Sr2Pd6Sb [C2/m] by r2SCAN → computed electronic band gap Eg with SOC included 0.00 eV
SrHfAs₂ [R3m, no. 160] by HSE06 → computed electronic band gap Eg with SOC included 0.00 eV
Y₃Ir₈B₆ [Fmmm, no. 69] by r2SCAN → computed electronic band gap Eg with SOC included 0.00 eV
LaIrSn₃ [Pmn2₁, no. 31] by r2SCAN → computed electronic band gap Eg with SOC included 0.00 eV
Rb2Al2Sb3 [C2/m] by HSE06 → computed electronic band gap Eg with SOC included 0.00 eV
HfCoB₄ [Pbam, no. 55] by r2SCAN → computed electronic band gap Eg with SOC included 0.00 eV
Na₄FeU₃N₈ [C2/m, no. 12] by r2SCAN → computed electronic band gap Eg with SOC included 0.20 eV
Tl₂BaIrO₆ [Pmn2₁, no. 31] by r2SCAN → computed electronic band gap Eg with SOC included 0.00 eV